Simulation summary

NbFe₄Au (F4̄3m) was studied in r2SCAN, where its μ_Nb equals -1.09 μB and its μ_Fe equals 2.61 μB.

Within r2SCAN, Mg₂HfPd₃ (Cmmm) is found to have an atomic volume of 16.8 Å³ per atom.

Within r²SCAN + SOC, CrMnSb₂ (P3̄m1) is found to have a magnetocrystalline anisotropy constant of 0.73 MJ/m³, a magnetocrystalline energy of 0.20 meV per magnetic atom, a magnetocrystalline anisotropy field μ₀H_A of 1.9 T, a magnetic hardness parameter of 1.01, an upper bound on (BH)_max of 178 kJ/m³ and a spin contribution to the magnetization of 0.95 T.

Within r²SCAN+rVV10, BaN2Br2 (P-3m1) is found to have a hull distance of 66 meV/atom, a cohesive energy of the solid of 4.44 eV atom⁻¹ and a mass density of 3.30 g cm⁻³.

Within r2SCAN, Ac₆NpO₁₂ (R3̄) is found to have a magnetisation μ_0M of 0.034 T.

MgPtGa (P63/mmc) was studied in r2SCAN, where its imaginary part of the dielectric constant due to interband transitions at 3 eV equals 9.0 and its imaginary part of the dielectric constant due to interband transitions at 5 eV equals 5.0.

Within r2SCAN, TiNb2Sn (P42/mmc) is found to have a volume scaling exponent of the magnetic moment of 2.12 and a bulk modulus under hydrostatic loading of 149 GPa.

ordered CaHf₀.₅Zr₀.₅P₂ (P2/m) was studied in HSE06, where its theoretical band gap equals 0.00 eV.